WC run on tetragonal Al8NP7 [P-4m2], neutral oxygen interstitial defect, supercell size: 64 atoms, reference: pure elements (remark: doubtful: it includes the strain energy of another functional's geometry) finished: E_form = -1.82 eV
LDA run on monoclinic Mo5Se9Te [Cm] finished: m_h* (harmonic average over directions) = 0.989 m_e
HISS run on A15 PdV3, niobium-on-palladium substitution, 1 out of 8 finished: electronic DOS in a window of about ±0.4 eV centered on the Fermi energy = 0.548 states/eV per atom
PBEsol run on tetragonal RbKCl4F2 [P4/mmm] finished: average electron effective mass = 0.47 m_e
HSE12s run on hexagonal AlCu3 [P63/mmc], (10-10)-oriented surface, 8.9 Å thin film (remark: doubtful: it includes the strain energy of another functional's geometry) finished: surface energy γ = 1.29 J/m²
r2SCAN run on monoclinic Pt3Mo8W [P2/m], neutral molybdenum-site vacancy (site 1 of 5), supercell size: 24 atoms, reference: pure elements finished: E_form = 2.51 eV
r2SCAN run on rhombohedral AgReF6 [R-3], manganese-on-rhenium substitution, 1 out of 4 finished: a = 5.201 Å, c = 15.04 Å, mean dopant–neighbour distance over the 6 closest atoms = 1.824 Å, ΔV_atom/V_atom = -2.830 %
GAM run on orthorhombic Mg2CaAsP [Cmmm] finished: average volume per atom = 22.2 A^3/atom
PBEsol run on ScRh6Ga5 [C2/m], neutral Sc-on-Rh antisite (next to 7 Ga, 6 Rh and 1 Sc), 36-atom cell, from the pure elements finished: E_form = 1.00 eV
PET-OMat-S (machine-learned potential) run on tetragonal SnIn2AgSr [I4mm] finished: lowest optical phonon frequency at Γ (imaginary shown as negative) = 43.46 cm^-1
TASK run on tetragonal In6AgBa [P4/mmm], neutral barium antisite on the indium site (next to 2 Ag and 3 In), 32-atom simulation cell finished: electronic DOS in a window of about ±0.4 eV centered on the Fermi energy = 0.305 states/eV per atom
optB88-vdW run on HfTi2Al2 [P4/mbm], (100) surface, 14.7 Å film finished: WF = 4.08 eV
r2SCAN run on Tl2HSBr [P21/m] finished: average volume per atom = 27.2 A^3/atom
r2SCAN run on monoclinic AgPt5Mg6 [P2/m] finished: average volume per atom = 15.8 A^3/atom
HSE12s run on Mo, (001) surface slab, ~8 Å thick, outermost Mo replaced by Fe (remark: doubtful) finished: electronic DOS in a window of about ±0.2 eV centered on the Fermi energy = 0.633 states/eV per atom, spin polarization P close to the Fermi level = -1.78 %
SevenNet-l3i5 (machine-learned potential) run on La2Ir3PdAl4 [P-4m2], Cd substituting for Pd, 1 in 4 finished: substitutional energy = 1.84 eV
SevenNet-0 (machine-learned potential) run on Co2AuCuSn4 [P-3m1] finished: G_VRH = 26.02 GPa, Hill-averaged Young's modulus = 71.72 GPa, elastic stiffness c11 = 124.2 GPa, elastic stiffness c12 = 88.39 GPa, elastic stiffness c13 = 76.12 GPa, elastic stiffness c33 = 155.1 GPa
r2SCAN run on rhombohedral ZrVCN [R-3m], neutral carbon-site vacancy, 32-atom simulation cell (remark: doubtful: the average over energy may be far from the value at the Fermi level itself, and can even change the other way) finished: electronic DOS in a window of about ±0.4 eV centered on the Fermi energy = 0.446 states/eV per atom
LDA run on tetragonal NbCs2ClI5 [I4mm] finished: electronic DOS in a window of about ±0.4 eV centered on the Fermi energy = 0.788 states/eV per atom
PET-OMat-S (machine-learned potential) run on monoclinic Pd2Ir3CoY8 [Pm] finished: G_VRH = 30.61 GPa, Hill-averaged Young's modulus = 82.21 GPa, Γ-point frequency of the computational cell's topmost phonon branch = 205.3 cm^-1, ΔE_mix vs. R-3m Y4Ir2Pd and R-3m Y4Co2Pd = 0.429 meV/atom, isotropic Poisson ratio (VRH) = 0.343, v_L (polycrystal) = 3.973 km s⁻¹
r2SCAN run on Mg8Ag6Sn, (10-11) film, about 13 Å thick (on the ordered crystal's own axes), with Li for the outermost Ag finished: WF = 3.54 eV
PBEsol run on orthorhombic Zn4PtPd12La6 [Amm2], middle dopant–dopant configuration finished: electronic DOS in a window of about ±0.4 eV centered on the Fermi energy = 0.381 states/eV per atom, pair association energy (negative favors association) = 0.511 eV
r2SCAN run on Cu2Y3Mg4, (001) surface slab, about 8 Å thick, orientation given in the ordered crystal's axes, with scandium in place of the outermost yttrium finished: WF = 3.33 eV
rVV10 run on triclinic W2Ta2S7Te [P1], neutral tungsten-site vacancy (5-fold site), 24-atom simulation cell (remark: doubtful: it relaxed to a cell whose proportions differ from the given one's by over 8%) finished: electronic DOS in a window of about ±0.4 eV centered on the Fermi energy = 0.396 states/eV per atom
PET-OMat-S (machine-learned potential) run on tetragonal Al2Zn2La [I4/mmm], neutral lanthanum self-interstitial, supercell size: 25 atoms, reference: pure elements finished: E_form = 5.33 eV
r²SCAN+rVV10 run on HfFe4Ge6 [I-42m] finished: calculated minimum direct energy gap = 0.468 eV
HSE06 run on V3Ru [Fm-3m], (110) surface, 4.2 Å film finished: calculated E_g = 0.00 eV
PET-OMat-S (machine-learned potential) run on rhombohedral RhTi2N [R-3m], carbon-on-nitrogen substitution, 1 out of 7 finished: substitutional energy = 1.78 eV
HSE06 run on orthorhombic InMg5 [Amm2], (100)-oriented surface, 4.8 Å thin film finished: WF = 3.71 eV
HSE06+D3(BJ) run on NbWS3Te [Pm], neutral Nb-on-W antisite, 36-atom cell finished: electronic DOS in a window of about ±0.4 eV centered on the Fermi energy = 0.313 states/eV per atom
SevenNet-0 (machine-learned potential) run on orthorhombic Li3KCs2Se3O12 [Imm2] (remark: doubtful: the cell and its end members may not have kept one structure) finished: ΔE_mix vs. F-43m CsLiSeO4 and F-43m KLiSeO4 = -1.434 meV/atom
HSE06 run on orthorhombic RuSb [Pnma], (010)-oriented surface, 3.8 Å thin film (remark: doubtful: it includes the strain energy of another functional's geometry) finished: surface energy γ = 1.13 J/m²